DFT results

[r2SCAN] ZnInNO (010) (space group Pmc21, no. 26), 11.6 Å film: surface energy σ = 1.7 J/m²
[r2SCAN] Ti-V-Ga compound Ti4VGa5 (space group P4/mmm, no. 123), (110) facet, 7.7 Å film: surface energy σ = 1.6 J/m²
[HSE06] potassium uranate (K2UO4) (space group I4/mmm, no. 139), (001) facet, 19.8 Å film: surface energy σ = 0.2 J/m²
[r2SCAN] scandium bismuth selenide (Sc2BiSe) (space group R3m, no. 160), (11-20) facet, 7.8 Å film: surface energy σ = 0.8 J/m²
[PET-MAD-S 1.6 (machine-learned potential)] tantalum gallium nitride (Ta3Ga2N) (space group P4132, no. 213), (001) facet, 3.5 Å film: surface energy σ = 2.5 J/m²
[MACE-MPA-0 (machine-learned potential)] Ag-In-Sn compound AgInSn2 (space group P4/mmm, no. 123), (110) facet, 7.0 Å film: surface energy σ = 0.4 J/m²
[PBEsol] Ti-Mo-Ga compound Ti3MoGa2 (space group P4/mmm, no. 123), (110) facet, 4.5 Å film: surface energy σ = 2.1 J/m²
[rev-vdW-DF2] Sr-Rh-Sn compound SrRh2Sn2 (space group I4/mmm, no. 139), (100) facet, 8.8 Å film (remark: doubtful: it includes the strain energy of another functional's geometry): surface energy σ = 1.1 J/m²
[LDA] InBiTe (space group Pnma), (010) surface, 8.9 Å film (remark: doubtful: it includes the strain energy of another functional's geometry): surface energy σ = 0.6 J/m²
[r²SCAN+SOC] ordered Hf0.5Zr0.5Ge (110) (space group Pmc21, no. 26), 9.4 Å film (remark: doubtful: it includes the strain energy of another functional's geometry): surface energy σ = 1.8 J/m²
[PBEsol] rock-salt GaTe (space group Fm-3m), (001) surface, 11.6 Å film: surface energy σ = 0.3 J/m²
[HSE06] KCoCl3 (space group P63/mmc), (10-10) surface, 5.9 Å film (remark: doubtful: the reference from which the result counts may be unsound): surface energy σ = 0.1 J/m²
[r²SCAN+SOC] Mo2C (space group Pbcn), (110) surface, 3.7 Å film (remark: doubtful: it includes the strain energy of another functional's geometry): surface energy σ = 3.0 J/m²
[r2SCAN] α-TeO2 (space group P41212), (101) surface, 12.2 Å film: surface energy σ = 0.4 J/m²
[LDA] Ba-Ca compound Ba2Ca7 (space group P-31m, no. 162), (10-11) facet, 10.1 Å film (remark: doubtful: it includes the strain energy of another functional's geometry): surface energy σ = 0.5 J/m²
[PBEsol] CaMgY2 (space group P4/mmm), (110) surface, 7.9 Å film: surface energy σ = 0.9 J/m²
[HSEsol] Ru-Ni compound RuNi (space group P3m1, no. 156), (11-20) facet, 3.9 Å film (remark: doubtful: it includes the strain energy of another functional's geometry): surface energy σ = 2.4 J/m²
[HISS+SOC] B4PAs2Sb (space group R3m), (11-20) surface, 3.4 Å film (remark: doubtful: it includes the strain energy of another functional's geometry): surface energy σ = 1.1 J/m²
[r²SCAN+SOC] TiTaMo2 (space group Cmcm), (001) surface, 4.5 Å film (remark: doubtful: it includes the strain energy of another functional's geometry): surface energy σ = 2.6 J/m²
[EAM (force field)] Zr-Ti-Pd compound ZrTiPd (space group I4mm, no. 107), (110) facet, 11.2 Å film: surface energy σ = 1.5 J/m²
[SevenNet-l3i5 (machine-learned potential)] ZrTi2SiO8 (010) (space group Cmmm, no. 65), 9.7 Å film: surface energy σ = 0.6 J/m²
[r²SCAN+SOC] imiterite (Ag2HgS2) (space group P21/c), (010) surface, 11.8 Å film (remark: doubtful: it includes the strain energy of another functional's geometry): surface energy σ = 0.5 J/m²
[PBEsol] Ti6CoCu5 (space group C2/m), (001) surface, 18.9 Å film: surface energy σ = 2.0 J/m²
[PBEsol] gold silver germanide (Au6Ag5Ge) (space group Immm, no. 71), (001) facet, 18.3 Å film: surface energy σ = 1.2 J/m²
[PBEsol] V-Cr compound V5Cr4 (space group I4/mmm, no. 139), (110) facet, 6.1 Å film: surface energy σ = 3.2 J/m²
[HSE06] sodium ruthenium lead oxide (NaRuPb2O6) (space group P21/c, no. 14), (001) facet, 8.1 Å film (remark: doubtful: it includes the strain energy of another functional's geometry): surface energy σ = 0.4 J/m²
[PET-OMat-S (machine-learned potential)] Fe-Co-Ni compound Fe3CoNi6 (space group P21/m, no. 11), (010) facet, 8.0 Å film: surface energy σ = 2.1 J/m²
[SCAN+rVV10] Y-Pt-Ag compound Y2PtAg (space group P4/mmm, no. 123), (110) facet, 9.9 Å film (remark: doubtful: it includes the strain energy of another functional's geometry): surface energy σ = 1.3 J/m²
[optB88-vdW] calcium titanium nitride (CaTiN2) (space group Pmmn, no. 59), (100) facet, 5.4 Å film (remark: doubtful: it includes the strain energy of another functional's geometry): surface energy σ = 1.5 J/m²
[PBEsol] cobalt gallium selenide (Co4GaSe8) (space group F-43m, no. 216), (001) facet, 15.0 Å film: surface energy σ = 0.3 J/m²
[PBEsol] Pd-Au-Ag compound Pd4Au4Ag (space group I4/mmm, no. 139), (100) facet, 16.9 Å film: surface energy σ = 1.6 J/m²
[PET-OMat-S (machine-learned potential)] Co-Pd-Ni compound Co2Pd3Ni4 (space group C2/m, no. 12), (001) facet, 22.0 Å film: surface energy σ = 1.9 J/m²